Calculated properties

r²SCAN+rVV10 run on non-polar orthorhombic (Pbcn) Hf0.5Zr0.5O2 with Sc on 6.25% of the cation sites and Cl on 3.12% of the anion sites, stress-free, one quasi-random Hf15Zr15Sc2O62Cl2 cell finished: crystal volume per cation-sublattice site = 37.21 Å^3
r²SCAN+rVV10 run on antipolar o-HfO2 (Pbca) with 6.25% of cation sites occupied by Al and 3.12% by Mo, stress-free, one quasi-random Hf29Al2MoO64 cell finished: crystal volume per cation-sublattice site = 32.38 Å^3
r²SCAN+rVV10 run on Zn/Zr co-substituted wurtzite AlN with cation-site fractions of 8.33% Zn and 8.33% Zr, (0001) film at -1% biaxial strain, one quasi-random Al40Zn4Zr4N48 cell, uniform polarization reversal through the layered hexagonal structure finished: volume per cation site at the transition state = 19.59 Å^3, c/a ratio at the transition state = 1.471, calculated band gap E_g (at the transition state) = 2.20 eV
r²SCAN+rVV10 run on ZnO with 8.33% cation-site Y doping compensated by 4.17% cation-site vacancies in the layered-hexagonal (h-BN-type) phase, layers held planar, stress-free, one quasi-random Zn42Y4O48 cell finished: crystal volume per cation-sublattice site = 23.03 Å^3, c/a = 1.295